First-principles data

RPBE ΔSCF on r²SCAN+rVV10 geometries predicts that a surface Ir atom (bonded to O and 9 Ir, and to Cl of the adsorbate; 1.0 Å below the adsorbate-free surface's top heavy atom) beside reacted MoCl5 (split into Cl4Mo (on Ir and O) and Cl (on Ir)) on Ir(111), with a quarter layer of O in fcc hollows (2×2) (coverage 0.98 per nm²) (remark: its lab check passed, but had no case like this; other products may be lower) has a BE(Ir 4f7/2) relative to the Fermi edge with single-line experimental calibration of 60.90 eV and an Ir 4f7/2 core-level shift with respect to the substrate line of 0.09 eV.